Ga₂VO₈As in #154
functional: r2SCAN+rVV10
mass density: 3.93 g/cm³
E_hull (compound itself excluded from the hull): 36 meV atom⁻¹
cohesive energy per atom: 5.07 eV atom⁻¹

WSi₂ in #70
functional: r2SCAN meta-GGA
mass density: 9.92 g/cm³
E_hull (compound itself excluded from the hull): 26 meV atom⁻¹
cohesive energy per atom: 6.05 eV atom⁻¹
Fermi-level density of states: 0.04 per eV per atom
lab value: WSi2 (C11b, I4/mmm): density = 9870 kg/m³

Pt₂Ir₆B₈IBr₂ in #2
functional: r2SCAN meta-GGA
mass density: 8.64 g/cm³
E_hull (compound itself excluded from the hull): 39 meV atom⁻¹
cohesive energy per atom: 5.92 eV atom⁻¹
Fermi-level density of states: 0.08 per eV per atom

SnPtSbS₄Cl₃ in #2
functional: r2SCAN+rVV10
mass density: 4.40 g/cm³
E_hull (compound itself excluded from the hull): 23 meV atom⁻¹
cohesive energy per atom: 3.55 eV atom⁻¹

tetragonal YC₂
functional: rev-vdW-DF2
mass density: 4.55 g/cm³
Fermi-level density of states: 0.26 per eV per atom
lab value: density = 4.53 g/cm³ (tetragonal)

Ba4Ag2SiSe in P4/mmm
functional: r2SCAN meta-GGA
mass density: 5.54 g/cm³
E_hull (compound itself excluded from the hull): 129 meV atom⁻¹
cohesive energy per atom: 3.38 eV atom⁻¹
Fermi-level density of states: 0.05 per eV per atom

Ge₂Si₅H₂ in #39
functional: r2SCAN+D4
mass density: 2.58 g/cm³
E_hull (compound itself excluded from the hull): 35 meV atom⁻¹

Mo₆CaNa₂Se₈ in #1
functional: r2SCAN meta-GGA
mass density: 5.74 g/cm³
E_hull (compound itself excluded from the hull): 42 meV atom⁻¹
cohesive energy per atom: 4.34 eV atom⁻¹

PbPd₅ in #166
functional: r2SCAN meta-GGA
mass density: 12.63 g/cm³
E_hull (compound itself excluded from the hull): 25 meV atom⁻¹
cohesive energy per atom: 4.07 eV atom⁻¹
Fermi-level density of states: 0.82 per eV per atom

GaAl7Sb8 in P3m1
functional: r2SCAN meta-GGA
mass density: 4.35 g/cm³
E_hull (compound itself excluded from the hull): 9 meV atom⁻¹
cohesive energy per atom: 3.28 eV atom⁻¹

YB in #63
functional: r2SCAN meta-GGA
mass density: 4.48 g/cm³
cohesive energy per atom: 5.61 eV atom⁻¹
Fermi-level density of states: 0.604 per eV per atom

MoTi₄B₂HTe in #12
functional: r2SCAN meta-GGA
mass density: 6.45 g/cm³
E_hull (compound itself excluded from the hull): 91 meV atom⁻¹
cohesive energy per atom: 5.22 eV atom⁻¹
Fermi-level density of states: 0.38 per eV per atom